Compound & Case & Theory & Remark & Result \\
\hline
free-standing (010) slab of polar orthorhombic (Pca21) ZrO$_{2}$ with 4 cation layers & bulk polarization along c, pristine surfaces & PBEsol on r2SCAN+rVV10 geometries & not checked against measurements & specific surface energy (mean of both faces) 1.69 J m⁻²; E − E(bulk monoclinic P21/c) 759.7 meV per cation; parent bulk phase energy with the monoclinic (P21/c) bulk set to zero 52.3 meV per cation; abs. face-to-face vacuum-level offset 0.00 eV \\
a free-standing (-111) film of 5 cation layers cut from monoclinic (P21/c) HfO2 & in-plane lattice relaxed, with areas as cut, bare & r2SCAN on r2SCAN+rVV10 geometries & not checked against measurements & specific surface energy (mean of both faces) 1.25 J m⁻²; E − E(bulk monoclinic P21/c) 338.8 meV per cation; abs. face-to-face vacuum-level offset 0.00 eV \\
freestanding (110)-oriented tetragonal Hf$_{0.5}$Zr$_{0.5}$O$_{2}$ (P42/nmc) thin film with a thickness of 6 cation layers & indices defined for lattice constants 3.6, 3.6, 5.2 Å, hafnium and zirconium occupying alternate planes, double-sided adsorption with 3 H$_{2}$O per side in a 26 Å² cell & LDA on r2SCAN+rVV10 geometries & the same calculation in r2SCAN+rVV10 missed its lab check & specific surface energy (mean of both faces, relative to the crystal and free H2O at 0 K) -1.15 J m⁻²; adsorption energy per H$_{2}$O relative to the bare film (negative if favorable) -1.823 eV \\